B3LYP-D4/C-PCM run on the first intermediate in the aqueous cleavage of the Si-N bond of Si(SiH3)(NH2)2-NHSiH3 (a cluster model of silicon-rich nitride) by F⁻, 3 further explicit waters, etchant at 1 mol/L, associative path; at this point: adduct finished: length of the Si–N bond to the leaving group = 1.757 angstrom, new-bond length d(Si–F) = 1.823 angstrom, angle of the new bond relative to the bond to the leaving group = 87 deg
B3LYP-D4/C-PCM run on third intermediate in the aqueous cleavage of the Si-N bond of Si(CH3)(NH2)2-NHSiH3 (a cluster model of SiCN) by acid hydrolysis with H3O⁺, 3 further explicit waters, etchant at 1 mol/L, associative path; at this point: adduct finished: length of the Si–N bond to the leaving group = 2.052 angstrom, new-bond length d(Si–O) = 1.659 angstrom, angle of the new bond relative to the bond to the leaving group = 85 deg
B3LYP-D4/C-PCM run on the third intermediate in the aqueous cleavage of the Si-N bond of Si(NH2)3-NHSi(NH2)3 (a cluster model of silicon nitride) by OH⁻, 3 further explicit waters, etchant at 1 mol/L, associative path; at this point: adduct finished: length of the Si–N bond to the leaving group = 1.941 angstrom, new-bond length d(Si–O) = 1.672 angstrom, angle of the new bond relative to the bond to the leaving group = 93 deg
B3LYP-D4/C-PCM run on the first intermediate in the aqueous cleavage of the Si-N bond of Si(NH2)F2-NH2 (a cluster model of silicon nitride) by HF2⁻, 3 further explicit waters, etchant at 1 mol/L, associative path; at this point: adduct finished: length of the Si–N bond to the leaving group = 1.731 angstrom
B3LYP-D4/C-PCM run on second transition state in the aqueous cleavage of the Si-N bond of Si(OH)3-N(SiH3)2 (a cluster model of silicon nitride) by F⁻, 3 further explicit waters, etchant at 1 mol/L, associative path; at this point: H transfer finished: length of the Si–N bond to the leaving group = 1.983 angstrom, magnitude of the imaginary vibrational frequency = 721 1/cm
ωB97X-D3(BJ) run on gas-phase reaction Hf(CH3O)3Cp + cyclo[NHSiH2NHSiH2] → Hf(NHSiH2NHSiH2(cyclo[CHCHCHCHCH]))(CH3O)3, second reactant: a molecular model of a silazane ring of two Si; surface modeled: silicon nitride (remark: a structure keeps a stray imaginary mode) finished: length of the reacting Si–N bond in the second reactant = 1.73 angstrom, Mayer bond order (MBO) of the reactive Si–N bond in the second reactant = 1.05, Hirshfeld stockholder charge on the Si atom where the second reactant reacts = 0.42 e
B3LYP-D4/C-PCM run on second intermediate in the aqueous cleavage of the Si-N bond of Si(NH2)(OH)2-NHSiH3 (a cluster model of silicon nitride) by acid hydrolysis with H3O⁺, 3 further explicit waters, etchant at 1 mol/L, associative path; at this point: adduct finished: length of the Si–N bond to the leaving group = 1.753 angstrom
B3LYP-D4/C-PCM run on first intermediate of Si-N bond cleavage by OH⁻ in the silicon nitride cluster model Si(OH)3-NH2 in aqueous solution, 3 further explicit waters, etchant at 1 mol/L, associative path; at this point: adduct finished: length of the Si–N bond to the leaving group = 1.760 angstrom
B3LYP-D4/C-PCM run on third intermediate in the aqueous cleavage of the Si-N bond of Si(NH2)F2-N(SiH3)2 (a cluster model of silicon nitride) by OH⁻, 3 further explicit waters, etchant at 1 mol/L, associative path; at this point: adduct finished: length of the Si–N bond to the leaving group = 1.857 angstrom
B3LYP-D4/C-PCM run on the first intermediate in the aqueous cleavage of the Si-N bond of Si(NH2)3-NH2 (a cluster model of silicon nitride) by HF with H3O⁺, 3 further explicit waters, etchant at 1 mol/L, its parts already together, associative path; at this point: adduct finished: length of the Si–N bond to the leaving group = 1.880 angstrom, new-bond length d(Si–O) = 1.814 angstrom, angle of the new bond relative to the bond to the leaving group = 89 deg
B3LYP-D4/C-PCM run on the second transition state in the aqueous cleavage of the Si-N bond of Si(NH2)2(OH)-NH2 (a cluster model of silicon nitride) by HF, 3 further explicit waters, etchant at 1 mol/L, associative path; at this point: Si-N breaks finished: length of the Si–N bond to the leaving group = 3.088 angstrom, magnitude of the imaginary vibrational frequency = 101 1/cm
ωB97X-D3(BJ) run on reactant complex (RC) for C6H5NH2 + Si(OH)(OSiH3)3 → H2O + Si(OSiH3)3(NHC6H5) in the gas phase, singlet; second reactant: a molecular model of a lone silanol; surface modeled: silica finished: Si–N distance (bond formed in the reaction) = 3.27 angstrom, Si–N Mayer BO (bond made in the reaction) = 0.03
B3LYP-D4/C-PCM run on second transition state in the aqueous cleavage of the Si-N bond of Si(NHSiH3)2(OH)-NHSiH3 (a cluster model of silicon nitride) by OH⁻ with N(CH3)4⁺, 3 further explicit waters, etchant at 1 mol/L, its parts already together, associative path; at this point: H transfer finished: length of the Si–N bond to the leaving group = 1.951 angstrom, magnitude of the imaginary vibrational frequency = 1069 1/cm
B3LYP-D4/C-PCM run on the first transition state in the aqueous cleavage of the Si-N bond of SiF3-NHSiH3 (a cluster model of silicon nitride) by water (helped by H2PO4⁻), 3 further explicit waters, etchant at 1 mol/L, associative path; at this point: Si-O forms and 3 H transfers finished: length of the Si–N bond to the leaving group = 1.695 angstrom, magnitude of the imaginary vibrational frequency = 548 1/cm, forming Si–O bond distance = 1.922 angstrom, entering group–reaction centre–leaving group angle = 92 deg
B3LYP-D4/C-PCM run on second intermediate (IM2) in Si-N bond cleavage by HF(aq) in silicon nitride modeled as the cluster Si(NH2)F2-N(SiH3)2, 3 further explicit waters, etchant at 1 mol/L, associative path; at this point: adduct finished: length of the Si–N bond to the leaving group = 1.796 angstrom, new-bond length d(Si–O) = 1.936 angstrom, angle of the new bond relative to the bond to the leaving group = 177 deg
B3LYP-D4/C-PCM run on first transition state (TS1) for breaking the Si-N bond of the Si3N4 model cluster Si(NH2)3-NHSiH3 with HF in water, 3 further explicit waters, etchant at 1 mol/L, associative path; at this point: Si-F forms finished: length of the Si–N bond to the leaving group = 1.706 angstrom, magnitude of the imaginary vibrational frequency = 118 1/cm, forming Si–F bond distance = 2.348 angstrom, entering group–reaction centre–leaving group angle = 78 deg
B3LYP-D4/C-PCM run on fourth transition state in the aqueous cleavage of the Si-N bond of Si(NH2)2F-NHSiH3 (a cluster model of silicon nitride) by HF with H3PO4, 3 further explicit waters, etchant at 1 mol/L, its parts already together, associative path; at this point: 2 H transfers finished: length of the Si–N bond to the leaving group = 1.778 angstrom, magnitude of the imaginary vibrational frequency = 139 1/cm
B3LYP-D4/C-PCM run on fourth intermediate in the aqueous cleavage of the Si-N bond of Si(NH2)2F-N(SiH3)2 (a cluster model of silicon nitride) by water, 3 further explicit waters, in pure water, associative path; at this point: adduct finished: length of the Si–N bond to the leaving group = 1.835 angstrom
B3LYP-D4/C-PCM run on transition state in the aqueous cleavage of the Si-N bond of Si(OH)-NH at a corner of the cage Si4(NH)6, whose other corners bear H (a cluster model of silicon nitride) by water, 3 further explicit waters, in pure water, direct path with no adduct; at this point: Si-O forms and Si-N breaks finished: length of the Si–N bond to the leaving group = 2.230 angstrom, magnitude of the imaginary vibrational frequency = 80 1/cm, forming Si–O bond distance = 1.967 angstrom, entering group–reaction centre–leaving group angle = 176 deg
B3LYP-D4/C-PCM run on the second transition state in the aqueous cleavage of the Si-N bond of Si(NH2)2(OH)-NHSiH3 (a cluster model of silicon nitride) by HO2⁻ (keeping its O-O bond), 3 further explicit waters, etchant at 1 mol/L, associative path; at this point: H transfer finished: length of the Si–N bond to the leaving group = 1.914 angstrom, magnitude of the imaginary vibrational frequency = 844 1/cm
B3LYP-D4/C-PCM run on third intermediate in the aqueous cleavage of the Si-N bond of Si(OSiH3)(NH2)2-NHSiH3 (a cluster model of silicon oxynitride) by HF with H3O⁺, 3 further explicit waters, etchant at 1 mol/L, its parts already together, associative path; at this point: adduct finished: length of the Si–N bond to the leaving group = 1.794 angstrom, new-bond length d(Si–F) = 1.708 angstrom, angle of the new bond relative to the bond to the leaving group = 172 deg
B3LYP-D4/C-PCM run on first transition state in the aqueous cleavage of the Si-N bond of SiF3-NHSiH3 (a cluster model of silicon nitride) by HF with acetic acid, 3 further explicit waters, etchant at 1 mol/L, its parts already together, associative path; at this point: Si-F forms and H transfer finished: length of the Si–N bond to the leaving group = 1.669 angstrom, magnitude of the imaginary vibrational frequency = 85 1/cm, forming Si–F bond distance = 2.632 angstrom, entering group–reaction centre–leaving group angle = 79 deg
B3LYP-D4/C-PCM run on second intermediate in the aqueous cleavage of the Si-N bond of Si(OH)2-NH in the ring Si(OH)2NH(SiH2NH)3 (a cluster model of silicon nitride) by water, 3 further explicit waters, in pure water, associative path; at this point: adduct finished: length of the Si–N bond to the leaving group = 2.041 angstrom
B3LYP-D4/C-PCM run on intermediate 2 of the aqueous Si(NH2)3-NHSi(OH)3 + OH⁻ reaction (silicon nitride cluster model, Si–N cleavage), 3 further explicit waters, etchant at 1 mol/L, associative path; at this point: adduct finished: length of the Si–N bond to the leaving group = 1.741 angstrom, new-bond length d(Si–O) = 1.745 angstrom, angle of the new bond relative to the bond to the leaving group = 96 deg
B3LYP-D4/C-PCM run on transition state 3 for aqueous-phase rupture of the Si–N bond by OH⁻ in a Si(NHSiH3)(NH2)2-NHSiH3 cluster representing silicon nitride, 3 further explicit waters, etchant at 1 mol/L, associative path; at this point: Si-N breaks finished: length of the Si–N bond to the leaving group = 2.457 angstrom, magnitude of the imaginary vibrational frequency = 98 1/cm
B3LYP-D4/C-PCM run on 3rd TS of Si-N scission in SiCN wet etching (etchant HF, water solvent, cluster model Si(CH3)2(NH2)-NHSiH3), 3 further explicit waters, etchant at 1 mol/L, associative path; at this point: Si-N breaks and H transfer finished: length of the Si–N bond to the leaving group = 2.200 angstrom, magnitude of the imaginary vibrational frequency = 933 1/cm
B3LYP-D4/C-PCM run on first transition state in the aqueous cleavage of the Si-N bond of Si(OH)2-NH in the ring Si(OH)2NH(SiH2NH) (a cluster model of silicon nitride) by OH⁻, 3 further explicit waters, etchant at 1 mol/L, associative path; at this point: Si-O forms finished: length of the Si–N bond to the leaving group = 1.753 angstrom, magnitude of the imaginary vibrational frequency = 134 1/cm, forming Si–O bond distance = 2.585 angstrom, entering group–reaction centre–leaving group angle = 82 deg
B3LYP-D4/C-PCM run on first transition state in the aqueous cleavage of the Si-N bond of Si(NH2)(OH)2-NH2 (a cluster model of silicon nitride) by acid hydrolysis with H3O⁺, 3 further explicit waters, etchant at 1 mol/L, associative path; at this point: Si-O forms finished: length of the Si–N bond to the leaving group = 1.845 angstrom, magnitude of the imaginary vibrational frequency = 47 1/cm, forming Si–O bond distance = 3.041 angstrom, entering group–reaction centre–leaving group angle = 175 deg
B3LYP-D4/C-PCM run on first transition state in the aqueous cleavage of the Si-N bond of SiH(NH2)2-NHSiH3 (a cluster model of hydrogen-rich nitride or polysilazane) by HF2⁻, 3 further explicit waters, etchant at 1 mol/L, associative path; at this point: Si-F forms finished: length of the Si–N bond to the leaving group = 1.707 angstrom, magnitude of the imaginary vibrational frequency = 89 1/cm, forming Si–F bond distance = 2.486 angstrom, entering group–reaction centre–leaving group angle = 80 deg
B3LYP-D4/C-PCM run on fourth intermediate in the aqueous cleavage of the Si-N bond of Si(NHSiH3)F2-NHSiH3 (a cluster model of silicon nitride) by water (helped by H3PO4), 3 further explicit waters, etchant at 1 mol/L, associative path; at this point: adduct finished: length of the Si–N bond to the leaving group = 1.921 angstrom
B3LYP-D4/C-PCM run on third transition state in the aqueous cleavage of the Si-N bond of Si(SiH3)(NH2)2-NHSiH3 (a cluster model of silicon-rich nitride) by F⁻, 3 further explicit waters, etchant at 1 mol/L, associative path; at this point: Si-N breaks (remark: the vibrations don't confirm a saddle) finished: length of the Si–N bond to the leaving group = 2.656 angstrom, magnitude of the imaginary vibrational frequency = 27 1/cm
ωB97X-D3(BJ) run on the gas-phase reaction HCl + cyclo[NHSiH2NHSiH2] → NH2SiH2NHSiH2Cl, second reactant: a molecular model of a silazane ring of two Si; surface modeled: silicon nitride (remark: a structure keeps a stray imaginary mode) finished: length of the reacting Si–N bond in the second reactant = 1.73 angstrom, Mayer bond order (MBO) of the reactive Si–N bond in the second reactant = 1.05, Hirshfeld stockholder charge on the Si atom where the second reactant reacts = 0.42 e